Simulation summary

HfO2, primary knock-on hafnium atom, P2₁/c baddeleyite, a < b < c, β = 99°, CN = 7 (O), 192-atom box at 0 K, primary knock-on aimed ~3° off [001], 31° from any bond direction, straight-line track 1.1 Å from the O atom lying 1.8 Å ahead, E_PKA = 39.1 eV, single trajectory
functional: RPBE on r2SCAN geometries
remark: not checked against measurements
excess potential energy ΔE_pot over the pristine lattice at the trajectory's highest-energy snapshot: 27.69 eV

cristobalite-like GeSe2 in I-42d, Ni on Ge's site, with the pure elements as reservoirs
functional: r2SCAN+rVV10 with HSE06 band edges
remark: not checked against measurements
defect formation energy at mid-gap: 1.16 eV
thermodynamically stable charge state at EF = E_VBM + Eg/2: -1 e

wurtzite AlN in P63mc, No. 186, Zn replacing Al complexed with an Al vacancy, spin magnetic moments of 2 and 1 μB in charge states -2 and -3, respectively, metastable in charge state -3
functional: DD-r2SCAN
remark: the pair isn't bound at some charges; such values missed their lab check
PL FWHM (0 K, electron capture, initial charge -2): 0.59 eV
photoluminescence linewidth at 0 K for recombination of a valence-band hole with the defect in charge state -3: 0.55 eV

amorphous-phase InGaZnO4, O atom (bonded to 1 In, 1 Ga and 1 Zn; 3.58 Å from the defect) at an O vacancy (charge +2; the missing O was bonded to 1 In, 1 Ga and 2 Zn; nearest metals Zn at 1.9 Å, Ga at 2.0 Å, Zn at 2.4 Å, In at 2.5 Å and Ga at 3.2 Å)
functional: DFT-r2SCAN
remark: not checked against measurements; a learned potential made the glass; without the cell's charged background, about 0.2 eV higher per unit of positive charge; with the core hole its sign may differ
initial-state O 1s core-level binding energy shift relative to the O average in the defect-free film: -0.15 eV
initial-state ΔBE(O 1s) vs. the same atom without the defect: 0.00 eV

hydroxylated anatase TiO2(001) surface with a terminal OH density of 4.7 nm⁻², reaction O-H* + SiH(NMe2)3 → O-SiH(NMe2)2* + HNMe2 (first ligand exchange), surface cell area 1.28 nm²
functional: r2SCAN+rVV10
remark: the saddle covers only a later part of the step
TS distance between the H and N atoms that become bonded: 1.02 Å
TS distance between the Si and O atoms that become bonded: 1.97 Å
TS bond length of the O–H bond that is cleaved: 2.10 Å
TS bond length of the Si–N bond that is cleaved: 2.01 Å
lower bound on the magnitude of the imaginary frequency at the transition state: 42 1/cm

reaction NbCl5(NH3)(g) + e⁻ → NbCl4(NH3)⁺(g) + Cl(g) + 2e⁻
functional: CCSD(T)//ωB97X-D3(BJ)
remark: not checked against measurements
thermochemical threshold at 0 K: 10.30 eV

HfSiO4 in I41/amd, Fe on Hf's site, net spin 7 μB at charge +1 and 6 μB at charge 0, in a metastable form at charge +1
functional: HISS
remark: the spin is unsure; from an extrapolated curve; such values missed their lab check
Franck–Condon energy EFC in final charge state +1, from the ground-state geometry of initial charge state 0: 1.38 eV
Huang–Rhys factor in charge state +1, starting from the geometry of charge state 0: 39

TaN in P-62m, No. 189, Sn diffusion via vacancies, Ta sublattice, paired with V_Ta, rich limits at the elemental references or the onset of spontaneous vacancy formation, other compounds not considered
functional: RPBE on r2SCAN geometries
remark: the same calculation in r2SCAN missed its lab check; may not be converged with the cell's size; diffusion in real samples may be far faster
activation energy for diffusion including vacancy formation in the tantalum-rich limit: 6.73 eV
activation energy for diffusion including vacancy formation in the nitrogen-rich limit: 4.76 eV

cuprite (Cu2O), Cl replacing O complexed with Zn replacing Cu, charge 0, atom: Zn with 1 O at 1.92 Å and 2 Cu at 2.36 to 2.37 Å, part of the defect
functional: DFT-r2SCAN
ground-state Bader charge of Zn: 0.47 e

4H-SiC, B replacing C complexed with S replacing C, lowest formation energy configuration for each q
functional: DD-r2SCAN
remark: not checked against measurements
V_rel (q = +1, EF = VBM): 14.3 Å^3
trace of the relaxation volume tensor for q = +1, EF at the CBM: 14.8 Å^3
linear strain dependence of the formation energy under in-plane biaxial tension on (001), defect charge +1, Fermi level pinned at the valence band edge: -426 meV/%
strain derivative of the defect formation energy for uniaxial stress along [100] (tensile strain positive), charge state +1, EF at the VBM, minimum over defect orientations: -171 meV/%
upper limit over orientations of the formation energy vs. tensile strain slope, uniaxial stress along [100], charge +1, Fermi energy at the valence band edge: -169 meV/%

cleavage of the Cd–Se bond by HF in water for the Cd(OH)(H2O)2-SeH cluster model of CdSe, 3 additional explicit waters, etchant concentration 1 mol/L, direct mechanism with no adduct formation, alternative to the lowest-energy path located
functional: ωB97M-V/SMD//B3LYP-D4
remark: this method missed its lab check; the metal has fewer neighbors than in many solids, so may react far more easily than its film; the metal may hold too few waters; ωB97M-V's barriers on metals are below measured ones
effective activation Gibbs energy at 25 °C (maximum rise above the lowest preceding minimum, reactants included): 61.8 kJ/mol

wurtzite ZnO in P63mc, S migration by the interstitial mechanism, path: the lowest for long-range travel, charge 0
functional: DFT-r2SCAN
remark: a rival form or path lies close; not checked against measurements
Em(ΔV/V0 = -1.5%, hydrostatic strain): 0.796 eV
Em(ΔV/V0 = +1.5%, hydrostatic strain): 0.789 eV
activation energy for migration under +2% biaxial strain in the (001) plane: 0.720 eV
minimum hopping barrier among orientations at ε = -1% under uniaxial stress σ ∥ [100]: 0.778 eV
minimum hopping barrier among orientations at ε = +1% under uniaxial stress σ ∥ [100]: 0.775 eV

wurtzite GaN, Ni replacing Ga, 1 × 10^20 defects per cm^3, each with charge -1 and 2 unpaired electrons, no scattering by free carriers, mean over crystal directions
functional: PBEsol (partly with r2SCAN force constants) + T-matrix and Boltzmann transport
remark: the same calculation in r2SCAN missed its lab check on dopants that give free carriers; the defect's scattering is probably a little low; leaves out scattering by the defect's spin or reorientation; from a small supercell, whose images affect the defect strongly; sensitive to a small gap between the defect's levels
lattice contribution to the thermal conductivity at 200 K: 148 W/(m K)
lattice contribution to the thermal conductivity at 400 K: 86.9 W/(m K)
lattice contribution to the thermal conductivity at 600 K: 62.8 W/(m K)

beta-Ga2O3, C replacing O complexed with Zn replacing Ga, charge 0, spin 1/2, on the Ga site with 4 O at a mean 1.84 Å and the O site with 3 Ga at a mean 1.87 Å, about C1 symmetry, nucleus: C with 1 O at 1.46 Å, 2 Ga at 1.99 to 2.00 Å and 1 Zn at 2.15 Å, part of the defect and with the most spin
functional: PBEsol on HSE06 geometries
¹³C isotropic hyperfine parameter a_iso: 62.8 MHz
¹³C anisotropic hyperfine parameter b (A∥ = a + 2b): 57.9 MHz
N↑ − N↓ in the atom's Voronoi cell: 0.579 electrons

reaction IrCp(CO)2* → Ir(cyclo[CCHCHCHCH])(CO)2* + H* on Ir(111) precovered with 5.0 O per nm², 1.61 nm² surface supercell
functional: harmonic transition-state theory on r2SCAN+rVV10//rev-vdW-DF2
remark: the same calculation in rev-vdW-DF2 missed its lab check on clean surfaces' barriers; an adsorbate's ring lies on the surface, and has nearly left its metal; may be too fast, as any rise to the separated fragments isn't counted
log10 of the forward rate coefficient in s⁻¹ at 200 °C: 8.8
log10 of the forward rate coefficient in s⁻¹ at 300 °C: 9.7
log10 of the forward rate coefficient in s⁻¹ at 400 °C: 10.2

bare tetragonal SrTiO3(001), SrO-ended, ordered monolayer of the alcohol C18H38O (R-OH → RO* + H*, R = octadecyl, H* on a surface anion)
functional: r2SCAN+rVV10 on rev-vdW-DF2 geometries
remark: not checked against measurements; a small difference, which magnifies errors
reaction energy per additional molecule as coverage goes from 3.30 to 4.95 nm⁻² (negative if favourable): -2.7 eV

α-AlF3(11-20) slab, ligand transfer F* + Hacac → acac* + HF, which hands acac to a top Al atom (originally bonded to 5 F), surface unit cell of 1.39 nm²
functional: r2SCAN+rVV10
remark: the saddle may be that of another motion
zero-point vibrational energy correction to the barrier from the adsorbed state: -0.01 eV
zero-point correction to the apparent activation barrier, measured from the separated reactants: 0.01 eV

perovskite phase of BaTiO3, (111) epitaxial film at a biaxial misfit strain of 0%, R3m phase, pseudocubic axes chosen so that a ≤ b ≤ c
functional: DFT (LDA)
remark: the same calculation in r2SCAN+rVV10 missed its lab check; functionals give different space groups; the cell is polar, so this may be a frozen ferroelectric's response; r2SCAN+rVV10 missed a lab check of how strain shifts anatase's soft mode
proportion of the ionic dielectric response along b arising from the soft phonon: 0.15
proportion of the ionic dielectric response along c arising from the soft phonon: 0.15

α-quartz SiO2 in P3221, S on O's site next to interstitial F, charge 0, spin 1/2, about C1 symmetry, nucleus: S with 1 Si at 2.09 Å, part of the defect and with the most spin
functional: r2SCAN on HSE06 geometries
remark: the isotropic part lacks core polarization
isotropic ³³S hyperfine constant: 45.4 MHz
b(³³S) [A∥ = a + 2b]: 81.2 MHz

amorphous phase of In-Ga-Zn-O with 2:3:1 cation stoichiometry, O atom (bonded to 1 In and 2 Ga at 1.84 to 2.10 Å) (the lower in coupling of 2 such), melt-quench model no. 4, without defects
functional: DFT-r2SCAN
remark: such values missed their lab check; a learned potential made the glass; the sign means little, as η is near 1
¹⁷O quadrupole coupling constant (C_Q): -5.04 MHz
quadrupolar asymmetry parameter ηQ: 0.90

otherwise clean GaN(10-10), with one Al atom in the nearest like top site that isn't bonded to the site, reaction NH3(g) + CH3* → NH2* + CH4(g) (exchange with a surface group; the molecule's H atom bonds to the surface group's C atom, and the rest of the molecule stays on the surface) at a surface Ga atom, a neighbouring N bears H, 1.32 nm² cell
functional: RPBE//r2SCAN+rVV10
remark: not checked against measurements
ΔE_ads before reaction (negative if bound): -1.36 eV
reaction energy with both reactants and products at infinite separation: -0.76 eV
pre-desorption reaction energy, from separated reactants to adsorbed products: -0.17 eV

non-crystalline In-Zn oxide of metal composition In:Zn = 5:1, Zn atom (bonded to 4 O; 3.99 Å from the defect) at an O vacancy with one H 3.7 Å away (charge -1; as H on metal; the missing O was bonded to 3 In; the metals nearest to the vacant site are In at 1.9 Å, In at 2.0 Å, In at 2.4 Å, In at 2.7 Å and Zn at 4.0 Å)
functional: DFT-r2SCAN
remark: not checked against measurements; a learned potential made the glass; the structure isn't a minimum in HSE06; it may ionize in a larger cell; metals trap two of the electrons, and in HSE06 such forms are almost never as stable as charge +1; without the cell's charged background, about 0.2 eV higher per unit of positive charge; with the core hole its sign may differ
initial-state Zn 1s core-level binding energy shift relative to the Zn average in the defect-free film: 0.30 eV
initial-state ΔBE(Zn 1s) vs. the same atom without the defect: 0.04 eV

an adatom of Nb on free-standing monolayer 2H-WSe2
functional: r2SCAN+rVV10
equilibrium charge state at midgap: 0.00 e

hydroxylated α-Al2O3(0001), with 15.3 bridging OH per nm², gain peak (mostly the antisymmetric deformation of CH3 bonded to Si) in the infrared difference spectrum (after less before, reacting groups only, field normal to the surface, 20 cm-1 line width) of the step O-H* + O-SiMe2(NMe2)* → (O)2SiMe2* + HNMe2 (earlier: SiMe2(NMe2)2 binds at O-H and loses NMe2 as HNMe2), 1.4 nm² cell
functional: r2SCAN+rVV10
remark: not checked against measurements; the product may have lower forms
IR intensity increase ΔI per cell, as one line of the same peak height: 2.4 km/mol